Within r²SCAN+rVV10, Ir(111) in contact with W-terminated WC(0001) (tungsten carbide type) is found to have a spacing of 2.16 Å.
Within r²SCAN+rVV10, Cr(110) in contact with BeAl2O4(101) (olivine type) is found to have a spacing of 1.60 Å.
Within r²SCAN+rVV10, Ag(111) in contact with Nb2O5(100) (B-type pentoxide type) is found to have a spacing of 2.31 Å.
Ni(111) in contact with Sc2Si2O7(110) (thortveitite type) was studied in r²SCAN+rVV10, where its spacing equals 2.03 Å.
RuAl(110) in contact with NbO(110) (niobium monoxide type) was studied in r²SCAN+rVV10, where its spacing equals 1.95 Å.
Within r²SCAN+rVV10, Ti(0001) in contact with YAlO3(100) (orthorhombic perovskite type) is found to have a spacing of 1.30 Å.
Within r²SCAN+rVV10, RuAl(110) in contact with PdCoO2(01−12) (delafossite type) is found to have a spacing of 1.68 Å.
Zr(0001) on TiSi(001) (FeB structure) was studied in r²SCAN+rVV10, where its spacing equals 1.81 Å.